DFT results

[r²SCAN+rVV10] AgRh3Ni3Pt2 (Cm): mean density of states in a window of roughly ±0.4 eV centred on E_F = 0.999 states/eV per atom, spin polarisation in the vicinity of the Fermi level = -42.23 %, maximum atom-resolved spin moment = 1.098 μB
[PBEsol] Fe12B5Si (#71), Va_{Fe}^{×} (3-fold site), 36-atom simulation cell (remark: doubtful: the run may have ended in a false, metastable or unconverged electronic or spin state): mean density of states in a window of roughly ±0.4 eV centred on E_F = 1.059 states/eV per atom, spin polarisation in the vicinity of the Fermi level = -5.35 %, total spin moment per cell = 11.4 μB, maximum atom-resolved spin moment = 1.156 μB
[r2SCAN] NbRuCoAg (#47), Pt_{Ru}, with 25% platinum: mean density of states in a window of roughly ±0.4 eV centred on E_F = 0.669 states/eV per atom, spin polarisation in the vicinity of the Fermi level = -4.08 %, total spin moment per cell = 3.813 μB, maximum atom-resolved spin moment = 1.432 μB
[PBEsol] VMoPt4Si6 (#6), N_{i}^{×}, 24-atom simulation cell: mean density of states in a window of roughly ±0.4 eV centred on E_F = 0.255 states/eV per atom, spin polarisation in the vicinity of the Fermi level = 1.10 %, total spin moment per cell = 0.139 μB, maximum atom-resolved spin moment = 0.084 μB
[r2SCAN] Rh2ZnSn4 (R-3m), Cu substituting for Zn, 1 in 4: mean density of states in a window of roughly ±0.4 eV centred on E_F = 0.396 states/eV per atom
[HSE06] Co3Si (#194), Pb_{Co}, substituted fraction x = 1/18: mean density of states in a window of roughly ±0.4 eV centred on E_F = 0.438 states/eV per atom
[HSE12] Ti2Sn (#194), Pd_{Sn}, with 25% palladium: mean density of states in a window of roughly ±0.4 eV centred on E_F = 0.698 states/eV per atom
[HSE06] Ba6Cu3AlGa20 (#21) (remark: doubtful): mean density of states in a window of roughly ±0.4 eV centred on E_F = 0.288 states/eV per atom